DFT results

Task: estimate the optB88-vdW//rev-vdW-DF2 result for CF adsorbed on Cu(111) (remark: the same calculation in rev-vdW-DF2 missed its lab check).
Answer: formation energy referenced to gas-phase CH4, HF and H2 3.05 eV

Task: estimate the optB88-vdW//rev-vdW-DF2 result for MoHO2Cl/Mo(110) (remark: the same calculation in rev-vdW-DF2 missed its lab check).
Answer: formation energy (reference phases: Mo(s), HCl(g), H2O(g), H2(g)) -4.46 eV

Task: estimate the HISS result for F_O in amorphous Ga-Zn oxide (Ga:Zn = 1:1) (O site originally coordinated by two Ga (1.84, 1.86 Å) and one Zn (1.94 Å), Fermi level at the CBM, referenced to ½F2 and ½O2) (remark: a learned potential made the glass; not checked against measurements; one site in one model).
Answer: formation energy in charge state +1 0.41 eV and formation energy in charge state -1 0.66 eV

Q: What does optB88-vdW//rev-vdW-DF2 give for cyclo[CCHCHCHCH] adsorbed on RuSi(110) (CsCl structure) with mixed Ru/Si termination (remark: the same calculation in rev-vdW-DF2 missed its lab check)?
A: The E_f (vs. CH4(g), H2(g)) is 5.68 eV.

Task: estimate the r2SCAN+rVV10//rev-vdW-DF2 result for Rh(CH3NC(CH3)NCH2)(CO)2 adsorbed on the Rh(111) surface (remark: the same calculation in rev-vdW-DF2 missed its lab check; a bond is so stretched that an adsorbate may be little more than its pieces; a ligand is bound by another atom than usual; the slab's lower magnetic state isn't used).
Answer: formation energy (reference states: Rh(s), CH4(g), NH3(g), H2O(g), H2(g)) 6.42 eV

Task: estimate the r2SCAN+rVV10//rev-vdW-DF2 result for Si(CH3)(OH) adsorbed on Ru(0001) (remark: the same calculation in rev-vdW-DF2 missed its lab check).
Answer: formation energy referenced to gas-phase CH4, SiH4, H2O and H2 -2.50 eV

Q: What does r2SCAN give for F occupying the oxygen site in a-InGaZnO4 (O site originally coordinated by Ga (1.89 Å), Zn (2.02 Å) and In (2.18 Å), EF at the CBM, referenced to ½F2 and ½O2) (remark: a learned potential made the glass; not checked against measurements; one site in one model)?
A: The formation energy in charge state +1 is -1.19 eV.

Task: estimate the r2SCAN result for an interstitial N2 molecule in amorphous In-Zn oxide (In:Zn = 1:1) (at a site beside a void where it rests at charge 0 as an N2 molecule, with N bonded to Zn at 2.37 Å, and N bonded to Zn at 2.17 Å, Zn at 2.36 Å, Fermi level at the conduction band minimum, against N2 gas) (remark: a learned potential made the glass; not checked against measurements; without dispersion; one site in one model).
Answer: formation energy in charge state 0 2.12 eV